DFT results

1. the gas-phase dissociative electron attachment e⁻ + GeH3(SiMe3) → GeH2(SiMe3)⁻ + H: B2GP-PLYP-D3(BJ)//ωB97X-D3(BJ) (remark: not checked against measurements) thermodynamic threshold (T = 0 K) 1.75 eV
2. reaction WSF2(g) + e⁻ → WF2⁺(g) + S(g) + 2e⁻: PBE0-D3(BJ)//ωB97X-D3(BJ) (remark: not checked against measurements) thermodynamic threshold (T = 0 K) 13.78 eV
3. gas-phase ion-pair formation e⁻ + PMe2(OSiMe3) → PMe2⁺ + OSiMe3⁻ + e⁻: ωB97M-V//ωB97X-D3(BJ) (remark: not checked against measurements) thermodynamic threshold (T = 0 K) 9.20 eV
4. gas-phase dissociative electron attachment e⁻ + RhH(chd) → Rh(chd) + H⁻, chd: 1,3-cyclohexadiene: B2GP-PLYP-D3(BJ)//ωB97X-D3(BJ) (remark: not checked against measurements) thermodynamic threshold (T = 0 K) 2.58 eV
5. gas-phase dissociative electron attachment e⁻ + NiH(acac) → Ni(acac)⁻ + H, acac: acetylacetonato: PBE0-D3(BJ)//ωB97X-D3(BJ) (remark: not checked against measurements) thermodynamic threshold (T = 0 K) 1.97 eV
6. the gas-phase dissociative ionization e⁻ + Zn(MeCp) → Zn + MeCp⁺ + 2 e⁻: B2GP-PLYP-D3(BJ)//ωB97X-D3(BJ) (remark: not checked against measurements; a ground state's spin is unsure) thermodynamic threshold (T = 0 K) 8.50 eV
7. the gas-phase dissociative ionization e⁻ + CrMe → Cr + CH3⁺ + 2 e⁻: PBE0-D3(BJ)//ωB97X-D3(BJ) (remark: not checked against measurements) thermodynamic threshold (T = 0 K) 11.86 eV
8. gas-phase dissociative electron attachment e⁻ + MoMeF → MoF + CH3⁻: r²SCAN-D4//ωB97X-D3(BJ) (remark: not checked against measurements) thermodynamic threshold (T = 0 K) 2.44 eV
9. the gas-phase ion-pair formation e⁻ + WO(NH2) → W(NH2)⁺ + O⁻ + e⁻: ωB97M-V//ωB97X-D3(BJ) (remark: not checked against measurements) thermodynamic threshold (T = 0 K) 12.69 eV
10. gas-phase ion-pair formation e⁻ + MoO2MeCl → Mo(O)MeCl⁺ + O⁻ + e⁻: r²SCAN-D4//ωB97X-D3(BJ) (remark: not checked against measurements) thermodynamic threshold (T = 0 K) 13.42 eV
11. electron-induced cleavage of a free Nb(SiH3)Cl4 molecule into neutral NbCl4, the SiH3⁺ fragment ion and 2 outgoing electrons: B2GP-PLYP-D3(BJ)//ωB97X-D3(BJ) (remark: not checked against measurements) thermodynamic threshold (T = 0 K) 9.57 eV
12. gas-phase dissociative ionization e⁻ + YH(OMe)2 → YH(OMe)⁺ + OCH3 + 2 e⁻: CCSD(T)//ωB97X-D3(BJ) (remark: not checked against measurements) thermodynamic threshold (T = 0 K) 10.79 eV
13. ion-pair dissociation of gaseous B(SiH3) into B⁺ and SiH3⁻ by electron impact: B2GP-PLYP-D3(BJ)//ωB97X-D3(BJ) (remark: not checked against measurements; a structure keeps a stray imaginary mode) thermodynamic threshold (T = 0 K) 9.64 eV
14. electron-impact ion-pair formation from gas-phase HfOI2 giving HfOI⁺ and I⁻: ωB97M-V//ωB97X-D3(BJ) (remark: not checked against measurements) thermodynamic threshold (T = 0 K) 8.11 eV
15. gas-phase dissociative ionization e⁻ + AlMe2(hfac) → AlMe2⁺ + hfac + 2 e⁻, hfac: hexafluoroacetylacetonato: r²SCAN-D4//ωB97X-D3(BJ) (remark: not checked against measurements) thermodynamic threshold (T = 0 K) 12.14 eV
16. gas-phase dissociative ionization e⁻ + Hf(vinyl)4 → Hf(vinyl)3 + C2H3⁺ + 2 e⁻: PBE0-D3(BJ)//ωB97X-D3(BJ) (remark: not checked against measurements) thermodynamic threshold (T = 0 K) 12.27 eV
17. the gas-phase dissociative electron attachment e⁻ + BOF2 → BOF + F⁻: r²SCAN-D4//ωB97X-D3(BJ) (remark: not checked against measurements) thermodynamic threshold (T = 0 K) 0.05 eV
18. the gas-phase dissociative ionization e⁻ + SiHClI2 → SiClI2⁺ + H + 2 e⁻: r²SCAN-D4//ωB97X-D3(BJ) (remark: not checked against measurements) thermodynamic threshold (T = 0 K) 10.91 eV
19. gas-phase dissociative ionization e⁻ + HfCp(NMe2)2 → Hf(NMe2)2 + Cp⁺ + 2 e⁻: r²SCAN-D4//ωB97X-D3(BJ) (remark: not checked against measurements) thermodynamic threshold (T = 0 K) 12.59 eV
20. the gas-phase ion-pair formation e⁻ + CoH → Co⁺ + H⁻ + e⁻: r²SCAN-D4//ωB97X-D3(BJ) (remark: not checked against measurements) thermodynamic threshold (T = 0 K) 9.91 eV
21. electron-induced cleavage of a free PCl2(SH) molecule into neutral PCl2, the SH⁺ fragment ion and 2 outgoing electrons: PBE0-D3(BJ)//ωB97X-D3(BJ) (remark: not checked against measurements) thermodynamic threshold (T = 0 K) 12.96 eV
22. the gas-phase dissociative ionization e⁻ + i-C3F7CN → CF3CFCN⁺ + CF3 + 2 e⁻, parent molecule: heptafluoroisobutyronitrile: ωB97M-V//ωB97X-D3(BJ) thermodynamic threshold (T = 0 K) 13.68 eV
23. electron-impact ion-pair formation from gas-phase GeBrI2 giving GeBrI⁺ and I⁻: r²SCAN-D4//ωB97X-D3(BJ) (remark: not checked against measurements) thermodynamic threshold (T = 0 K) 7.28 eV
24. the gas-phase dissociative ionization e⁻ + FeCpMe(CO) → FeMe(CO) + Cp⁺ + 2 e⁻: B2GP-PLYP-D3(BJ)//ωB97X-D3(BJ) (remark: not checked against measurements; spin-contaminated) thermodynamic threshold (T = 0 K) 11.14 eV
25. gas-phase ion-pair formation e⁻ + CNMe → NMe⁺ (rearranged) + C⁻ + e⁻, parent molecule: methyl isocyanide: PBE0-D3(BJ)//ωB97X-D3(BJ) (remark: not checked against measurements) thermodynamic threshold (T = 0 K) 14.89 eV
26. reaction Ta(O)H2(g) + e⁻ → Ta(O)H⁺(g) + H(g) + 2e⁻: r²SCAN-D4//ωB97X-D3(BJ) (remark: not checked against measurements; a ground state's spin is unsure) thermodynamic threshold (T = 0 K) 11.06 eV
27. dissociative electron attachment to gas-phase C5F10O forming CF3⁻ and CF3CFC(O)CF3, parent molecule: perfluoro(3-methyl-2-butanone): ωB97M-V//ωB97X-D3(BJ) (remark: not checked against measurements) thermodynamic threshold (T = 0 K) 1.58 eV
28. electron-impact ion-pair formation from gas-phase CoH(CO)3 giving Co(CO)3⁺ and H⁻: B2GP-PLYP-D3(BJ)//ωB97X-D3(BJ) (remark: not checked against measurements) thermodynamic threshold (T = 0 K) 9.96 eV
29. gas-phase ion-pair formation e⁻ + HfCl3(NEtMe) → HfCl3⁻ + NEtMe⁺ (rearranged) + e⁻: r²SCAN-D4//ωB97X-D3(BJ) (remark: not checked against measurements) thermodynamic threshold (T = 0 K) 8.29 eV
30. gas-phase dissociative electron attachment e⁻ + EtCp → C7H8 (SMILES CCC1=CC=C[C]1) + H⁻, parent molecule: ethylcyclopentadienyl radical: B2GP-PLYP-D3(BJ)//ωB97X-D3(BJ) (remark: not checked against measurements) thermodynamic threshold (T = 0 K) 4.31 eV
31. the gas-phase dissociative ionization e⁻ + Et2S2 → CH3CH2SSCH2CH2⁺ (rearranged) + H + 2 e⁻, parent molecule: diethyl disulfide: r²SCAN-D4//ωB97X-D3(BJ) (remark: not checked against measurements) thermodynamic threshold (T = 0 K) 10.26 eV
32. gas-phase dissociative ionization e⁻ + PH2Et → PHEt⁺ (rearranged) + H + 2 e⁻: CCSD(T)//ωB97X-D3(BJ) (remark: not checked against measurements) thermodynamic threshold (T = 0 K) 11.42 eV